Pd78Cu6Si16, amorphous phase, without spin, neighbours within 0.45 Å of the summed covalent radii
functional: DFT-r2SCAN
remark: a learned potential made the glass
average Cu–Cu coordination number: 0.56
average CN of Pd around Cu: 9.44
average CN of Si around Cu: 0.50
average CN of Cu around Pd: 0.73
average Pd–Pd coordination number: 9.53
average CN of Si around Pd: 1.67